Calculated properties

Compound, Symmetry, System, Method, Remark, Result, experiment
L12 InAg3, -, -, optB88-vdW, without LO-TO splitting, ω_max(Γ) 152 cm-1, -
ordered Sn0.5Ge0.5O2, Cmmm, "+1% (001) biaxial strain, out-of-plane dimension fixed", DFT-LDA, -, computed VBM–CBM gap 0.68 eV, -
AlGa3In2Sb6, Cm, shear strain of +3.6% between the [010] and [100] directions, r²SCAN, -, computed VBM–CBM gap 0.00 eV, -
C15 yttrium dialuminide, -, at p = 0.5 GPa, MACE-MPA-0 (machine-learned potential), -, frequency of the lowest Γ-point optical mode (negative values denote imaginary frequencies) 115.9 cm-1, -
Al2NP, P3m1, -, rev-vdW-DF2, -, frequency of the lowest Γ-point optical mode (negative values denote imaginary frequencies) 147.0 cm-1, -
AlBN2, P-3m1, -, vdW-DF, -, average volume per atom 12.9 A^3/atom, -
VLiF3, R-3, biaxially strained by -1% in the (0001) plane, GGA-PBEsol, -, unit-cell edge length a 4.780 Å; unit-cell parameter c 15.19 Å; ρ 3.808 g/cm^3; mean nearest-neighbour (NN) spacing 1.928 Å; distance from lithium to the closest atom in its first coordination shell 1.897 Å; longest Li bond length in the first coordination shell 2.108 Å, -
w-boron nitride, P63mc, -, MACE-MPA-0+D3(BJ) (machine-learned potential), -, single-crystal elastic constant C44 267.6 GPa, -
tetragonal zirconium dioxide, -, -, GW (G0W0 from PBE), -, computed VBM–CBM gap 5.49 eV, band gap 5.8 eV (tetragonal)
MnFeCoSn, F-43m, -0.75% uniaxial strain along [110], PET-OMat-S (machine-learned potential), -, average volume per atom 13.2 A^3/atom, -
AlW, P4/mmm, -, EAM (force field), doubtful: it relaxed to a cell whose proportions differ from the given one's by over 8%, single-crystal elastic constant C11 267.5 GPa; single-crystal elastic constant C12 83.33 GPa; single-crystal elastic constant C13 120.7 GPa; single-crystal elastic constant C33 220.8 GPa; single-crystal elastic constant C44 53.85 GPa, -
ordered AlAs0.5Sb0.5, R3m, -, GGA-PBE, -, average volume per atom 26.7 A^3/atom, -
Ag2BiPO6, R3, -1.2% uniaxial strain along [0001], DFT-LDA, -, ⟨ε⊥⟩ 0.455 %, -
Bi2TiS6, Fdd2, biaxially strained by -1.5% in the (001) plane, GGA-PBE, -, elastic strain energy 0.718 meV/atom; mean in-plane stress (negative in compression) -0.219 GPa, -
SbFeO2F2, C2/c, at p = 2 GPa, DFT-LDA, -, largest on-site spin moment 3.855 Bohr magnetons, -
SrAl2HfO6, P4/mmm, at 1.5 GPa, PBE0@PBE, -, computed VBM–CBM gap 4.61 eV, -